Computed values

We ran r2SCAN on hexagonal LaAu6Al4 (P-6m2, No. 187) and found that its interband contribution to ε2 at 3 eV is 13 and its interband contribution to ε2 at 5 eV is 6.1.

We ran r2SCAN+rVV10 on monoclinic Sr3Ag2Sb4 (C2/m, No. 12) and found that its interband contribution to ε2 at 0.5 eV is 34, its interband contribution to ε2 at 0.75 eV is 35, its interband contribution to ε2 at 1 eV is 23, its interband contribution to ε2 at 1.25 eV is 19, its interband contribution to ε2 at 1.5 eV is 15 and its interband contribution to ε2 at 2 eV is 11.

We ran r2SCAN on tetragonal Mg2Rh4AlGe (P4/mmm, No. 123) and found that its interband contribution to ε2 at 3 eV is 11 and its interband contribution to ε2 at 5 eV is 5.3.

When Y3Sc2S7 (C2/m) is calculated with r2SCAN, the interband contribution to ε2 at 3 eV is 0.89 and the interband contribution to ε2 at 5 eV is 8.2.

When monoclinic Ca3Ag2Sn4 (C2/m, No. 12) is calculated with r2SCAN, the interband contribution to ε2 at 3 eV is 16 and the interband contribution to ε2 at 5 eV is 5.8.

We ran r2SCAN on orthorhombic SrNi6Cu6 (Immm, No. 71) and found that its interband contribution to ε2 at 3 eV is 12 and its interband contribution to ε2 at 5 eV is 6.7.

When cubic HfTiRhIr (F-43m, No. 216) is calculated with r2SCAN, the interband contribution to ε2 at 3 eV is 14 and the interband contribution to ε2 at 5 eV is 13.

We ran r2SCAN on hexagonal TiPtGa (P63/mmc, No. 194) and found that its interband contribution to ε2 at 3 eV is 12 and its interband contribution to ε2 at 5 eV is 9.2.